crystal; symmetry; case; theory; remark; electron effective mass [m₀]
C4H6N2S4; P-1; pressure: 1 GPa; rVV10; doubtful; 2.99